Computed values

With rev-vdW-DF2//r2SCAN+rVV10, we obtain for the reaction Mg-O-H* + Ti(OMe)4 → Mg-O-Ti(OMe)3* + MeOH (next cycle's ligand exchange; following O-H* + MgCp2 → O-Mg(C5H5)* + CpH and then O-Mg(C5H5)* + H2O → O-Mg(OH)* + CpH; the grafted Mg is bonded to two O and one OH of the surface) on α-cristobalite SiO$_2$(101) surface with 4.9 single silanol groups/nm² (cell area 1.63 nm²) (remark: r2SCAN+rVV10 missed its lab check on barriers; the starting surface has a lower form) a barrier height ΔE‡ referenced to the adsorbed reactant state of 0.75 eV, a barrier height measured from the separated reactants of -1.12 eV, a reverse barrier from the adsorbed products of 0.42 eV and an overall barrier for reaction and desorption, taken as the largest uphill energy difference from any earlier to any later state of 1.13 eV. Calculations on the reaction Ge-H* + Hf(NEtMe)4 → Ge-NEtMe* + HfH(NEtMe)3 (ligand's swap with surface hydrogen) on Ge(100)-(2×1)-H with singly H-terminated dimer atoms (1.28 nm² supercell) with ωB97M-V//r2SCAN+rVV10 (remark: not checked against measurements; crowded by its periodic images) yield a forward reaction barrier from the adsorbed state of 1.13 eV, an E$_{TS}$ − E(separated reactants) of 0.12 eV and a reverse barrier from the adsorbed products of 0.59 eV. With r2SCAN on r2SCAN+rVV10 geometries, we obtain for the reaction Zr-O + H2S → Zr-SH + H-O of one molecule with one Zr-O bond in amorphous phase of ZrO$_2$ (one reaction site selected for a low transition state, bond length 2.23 Å, 6 O on the attacked Zr, 4 Zr on the leaving O, angles to that bond at O of 96°, 100° and 121°) (remark: barely checked against measurements; a learned potential made the glass; other bonds change too; probably about 0.2 eV too low, to judge by coupled cluster on molecules; the search is unsure in glasses with a metal; includes the molecule's move from another atom, where it may react more easily; the attacked bond doesn't fully break) a barrier height from the molecule's lowest-energy configuration adjacent to the bond of 0.19 eV. With r2SCAN+rVV10, we obtain for the reaction O-H* + W(NtBu)2(NMe2)2 → O-W(NtBu)2(NMe2)* + HNMe2 (first ligand exchange) on hydroxylated monoclinic HfO2(-111), with 2.3 terminal OH and 2.3 bridging OH per nm² (1.31 nm² cell) (remark: this method missed its lab check on barriers; a lower path may exist) a forward reaction barrier from the adsorbed state of 0.14 eV, an E$_{TS}$ − E(separated reactants) of -1.90 eV and a reverse barrier from the adsorbed products of 0.00 eV. With r2SCAN+rVV10, we obtain for the etch step (*Cl)(*PCl)GaCl2 → the surface without it + GaCl3(g) (GaCl3 leaving; once the site has reacted with 3 Cl2) on adsorbate-free GaP(110) (1.25 nm² supercell) (remark: not checked against measurements; no saddle was found) an activation barrier of 1.26 eV and an effective barrier including desorption, defined as the largest rise from any state to a later state of 1.26 eV. With RPBE//r2SCAN+rVV10, we obtain for the etch step CH3F(g) → CH3 (on 1 Si) + F (on 1 Si) (CH3F breaking its C-F bond) on Si(111)(2×2) surface reconstructed with adatoms and rest atoms, no adsorbates (1.54 nm² supercell) (remark: not checked against measurements) an intrinsic barrier from the adsorbed state of 0.71 eV, an E$_{TS}$ − E$_{separated}$ reactants of 0.79 eV, a backward reaction barrier of 4.05 eV and a max_(i<j) (E$_j$ − E$_i$) along the reaction path of 0.79 eV. Calculations on the reaction Si-N + HBr → Si-Br + H-N of one molecule with one Si-N bond in Si-rich a-SiN:H with 13 at.% H (Si$_{52}$N$_{56}$H$_{16}$ model) (at the bond with the lowest TS energy found) with r2SCAN+rVV10 (remark: barely checked against measurements; the glass is a bond-switching model; probably about 0.2 eV too low, to judge by coupled cluster on molecules; the molecule may have easier ways to react; the attacked bond doesn't fully break) yield a barrier height from the molecule's lowest-energy configuration adjacent to the bond of 0.06 eV. Calculations on the ligand transfer Cl* + CH3COOH → CH3COO* + HCl, which hands CH3COO to a top Mg atom (originally bonded to 5 Cl) on MgCl2(10-14) (1.56 nm² cell) with RPBE//r2SCAN+rVV10 (remark: r2SCAN+rVV10 missed its lab check on barriers) yield an intrinsic barrier from the adsorbed state of 0.94 eV, an E$_{TS}$ − E$_{separated}$ reactants of 0.36 eV, a reverse barrier from the adsorbed products of 0.05 eV and an effective barrier including desorption, defined as the largest rise from any state to a later state of 0.94 eV.